First-principles data

- polar orthorhombic (Pca21) HfO2 with Fe on 12.5% of the cation sites and compensating vacancies on 3.12% of the O sites, stress-free, one quasi-random Hf28Fe4O62 cell, single domain, axis 1 the long one and 3 along the polarization as counted from fluorite: r²SCAN+rVV10 (remark: not checked against measurements) piezoelectric constant d33 -1.6 pm/V, piezoelectric constant d31 -3.0 pm/V, piezoelectric constant d32 -1.9 pm/V, piezoelectric constant d15 -1.8 pm/V, piezoelectric constant d24 6.1 pm/V, piezoelectric constant d33,f of a clamped film (along c) -3.02 pm/V
- In-doped wurtzite AlN with In on 16.7% of cation sites, fully relaxed, single Al40In8N48 SQS, single domain: r²SCAN+rVV10 (remark: this method missed its lab check) piezoelectric constant d33 5.1 pm/V, piezoelectric constant d31 -2.3 pm/V, piezoelectric constant d15 -3.4 pm/V, piezoelectric constant d33,f of a clamped film (along c) 3.80 pm/V